{"compound": "a 4-atom Cu cluster on bare monoclinic HfO2(-111)", "system": "unreacted with the surface", "method": "r2SCAN+rVV10", "remark": "this method missed its lab check", "energy of the heaped or upright form less the flat-lying form [eV]": 0.30}
{"compound": "C in place of one N atom 2.1 Å below the TiN(100) surface", "method": "rev-vdW-DF2", "remark": "this method missed its lab check on pure metals", "substitution energy (C taken from gaseous CH4 minus 2 H2, N returned to gaseous NH3 minus 3/2 H2) [eV]": 1.78, "E_segr from a like site at 4.3 Å depth to this site (negative if exothermic) [eV]": -0.12}
{"compound": "H₂Se/hydroxylated anatase TiO₂(001), terminal OH density 4.7 nm⁻²", "system": "molecular adsorbate, areal density 0.78 nm⁻²", "method": "r2SCAN+rVV10", "remark": "the real surface's reconstruction is left out", "E_def(surface) [eV]": 0.05, "deformation energy of the adsorbate [eV]": 0.00, "interaction energy of adsorbate and substrate frozen in their adsorbed geometries [eV]": -0.48, "nonlocal dispersion component of E_ads [eV]": -0.12, "change in zero-point energy upon adsorption [eV]": 0.06, "highest normal-mode wavenumber of the adsorbate in the harmonic approximation [cm-1]": 2412}
{"compound": "gas-phase silylation Rh(CH2CHCHCH2)Cp + SiH4 → Rh(CH2CHCHCH2)(SiH3) + CpH", "method": "transition-state theory with Eckart tunneling on ωB97M-V//ωB97X-D3(BJ)", "remark": "not checked against measurements; part of the path wasn't followed, so the barrier may be higher; a far lower saddle may exist; another path may be far faster", "common logarithm of the high-pressure limiting rate coefficient in cm³ molecule⁻¹ s⁻¹ at 100 °C": -32.6, "common logarithm of the high-pressure limiting rate coefficient in cm³ molecule⁻¹ s⁻¹ at 200 °C": -27.8, "common logarithm of the high-pressure limiting rate coefficient in cm³ molecule⁻¹ s⁻¹ at 300 °C": -25.1, "common logarithm of the high-pressure limiting rate coefficient in cm³ molecule⁻¹ s⁻¹ at 400 °C": -23.2}